Calculated properties

Calculations on the initial uptake of HfCl4 after the inhibitor 3-hexyne (100 Pa; a layer with a one-molecule gap in each cell wherever it stays) on model Mo native-oxide surface (amorphous MoO₃, 4.1 OH sites/nm²) with respect to amorphous SiO₂ (4.1 OH sites/nm²) (precursor partial pressure 10 Pa) with transition-state theory on HSE06-D3(BJ)//r2SCAN+rVV10 (no better than guessing on published processes) (remark: r2SCAN+rVV10 missed its lab check on sticking probabilities; first steps on ideal surfaces, not a film's selectivity; one patch of a glass that a learned potential made; the slab has a lower form; this approach missed its lab check on selectivity; uptake on oxidised Mo is rough) yield a log₁₀(r(oxidised Mo)/r(SiO₂)), T = 150 °C of -0.2, a log₁₀(r(oxidised Mo)/r(SiO₂)), T = 250 °C of -0.4 and a log₁₀(r(oxidised Mo)/r(SiO₂)), T = 350 °C of -0.7.